Simulation summary

| Compound | Symmetry | System | Theory | Remark | Surface energy [J m-2] |
|---|---|---|---|---|---|
| CsPrTa2O7(001) | P4/mmm, No. 123 | - | DFT-r2SCAN | - | 0.28 |
| MgHg4Te5 | I-4 | (132) surface | r2SCAN+rVV10 | - | 0.30 |
| KTb2CuTe4 | Cmcm | (130) surface | DFT-r2SCAN | - | 0.35 |
| barium antimonate(10-12) | P-31m, No. 162 | - | r2SCAN+rVV10 | - | 1.01 |
| Ba2S | P4/nmm | (112) surface | DFT-r2SCAN | - | 0.41 |
| Ga2Se5(211) | I4/m, No. 87 | - | DFT-r2SCAN | - | 0.26 |
| SbTe5 | P2/m | (102) surface | r2SCAN+rVV10 | perhaps lowered by a distortion | 0.33 |
| ScHf3Zr2(11-21) | P-62m, No. 189 | - | DFT-r2SCAN | - | 1.81 |
| La2Ni4CuSb3(001) | P-4m2, No. 115 | spin polarisation off | DFT-r2SCAN | - | 1.13 |
| NaAlP2S6(110) | Fdd2, No. 43 | - | DFT-r2SCAN | - | 0.22 |
| LaSeF | P63/mmc | (10-11) surface | DFT-r2SCAN | - | 0.69 |
| Y8ZrN6(0001) | R-3, No. 148 | - | DFT-r2SCAN | - | 1.19 |